DFT results

SG4 predicts that the (100) surface of CaCu2O3 (space group Pmmn) (6.1 Å film) has a vacuum work function of 3.8 eV.
DFT-PBEsol gives a thin film exposing the (100) face of SrInN (about 10 Å thick, orientation given in the ordered crystal's axes, with lithium in place of the outermost indium) a vacuum work function of 2.4 eV.
DFT-r2SCAN predicts that the (11-20) surface of ScMoO2 (space group R-3m) (7.6 Å film) has a vacuum work function of 2.0 eV.
DFT-PBEsol predicts that a (110)-oriented Au₈Sn surface (space group I4/mmm, tetragonal) (12.5 Å thin film) has a vacuum work function of 5.1 eV.
DFT-r2SCAN predicts that a (100)-oriented CsCo₂S₂ surface (space group I4/mmm, tetragonal) (7.4 Å thin film) (remark: doubtful) has a vacuum work function of 3.2 eV.
DFT-HSE06 gives a thin film exposing the (101) face of WSi (approximately 11 Å thick, with C on the outermost Si sites) a vacuum work function of 5.0 eV.
DFT (LDA) predicts that the (010) surface of IrCo4Al5 (space group Cmmm) (10.1 Å film) has a vacuum work function of 4.9 eV.
TM predicts that a (001)-oriented ScTi₃ surface (space group Cmcm, orthorhombic) (4.7 Å thin film) has a vacuum work function of 3.9 eV.
MVS predicts that a (100) film of IrSn4 (about 13 Å thick, with Ga for the outermost Sn) has a vacuum work function of 4.3 eV.
DFT-r2SCAN gives the (100) surface of YCo4Sn2Ge4 (space group I-42m) (9.8 Å film) a vacuum work function of 4.6 eV.
MS-PBEl predicts that the (110) surface of Pt3Sn4 (space group C2/m) (8.0 Å film) has a vacuum work function of 4.5 eV.
DFT-PBEsol gives a (010)-oriented Ti₂V₂C₃ surface (space group C2/m, monoclinic) (6.0 Å thin film) a vacuum work function of 3.6 eV.